Compound; Symmetry; Case; Functional; Result
silver copper tantalum telluride (Ag2CuTaTe4); No. 111; Vac_Cu (q = 0) defect, Cu-rich conditions; r2SCAN meta-GGA; defect formation energy 1.0 eV
(10-1) GeSiB5 surface; No. 5; -; GGA-PBEsol; surface energy 2.2 J/m²
Ba11Sb4Te5; No. 9; -; HSE06 hybrid DFT; theoretical band gap 1.7 eV
aluminum tantalate; No. 65; -; r2SCAN meta-GGA; energy of formation -3.2 eV per atom